First-principles data

We ran scalar-relativistic LDA on a single gas-phase pair of neutral Si and Y atoms (pair energy minus the sum of the isolated-atom energies, lowest state found) (remark: not checked against measurements) and found that its interatomic potential at 1.8 Å is 1.166 eV, its interatomic potential at 2 Å is -1.527 eV and its interatomic potential at 2.2 Å is -2.602 eV.

When the initial uptake of tetrakis(dimethylamido)hafnium after the inhibitor bis(dimethylamino)dimethylsilane (100 Pa; a layer with a one-molecule gap in each cell wherever it stays) on clean (110) surface of molybdenum in comparison with amorphous HfO2 bearing 6.7 OH per square nanometer (precursor partial pressure 10 Pa) is calculated with transition-state theory on optB88-vdW//r2SCAN+rVV10 (no better than guessing on published processes) (remark: r2SCAN+rVV10 missed its lab check on sticking probabilities; first steps on ideal surfaces, not a film's selectivity; one patch of a glass that a learned potential made; this approach missed its lab check on selectivity; uptake on HfO2 may be too high; uptake on Mo(110) may be too high), the log10 of the relative uptake rate on Mo(110) versus HfO2 at 150 °C is -1.9, the log10 of the relative uptake rate on Mo(110) versus HfO2 at 250 °C is -3.4 and the log10 of the relative uptake rate on Mo(110) versus HfO2 at 350 °C is -4.5.

We ran RPBE on hcp Ru (10-12)[1-210] symmetric tilt grain boundary containing Mg (0.69 nm² per solute atom) (remark: only its sign in r2SCAN was checked against measurements) and found that its Rice-Wang change in work of separation per solute atom, solute left in its as-cleaved position (negative if embrittling) is -0.31 eV.

We ran ωB97M-V//ωB97X-D3(BJ) on dissociative electron attachment to gas-phase Pd(CO)3 producing Pd(CO)2⁻ and CO (remark: not checked against measurements) and found that its 0 K thermochemical threshold energy is 0.28 eV.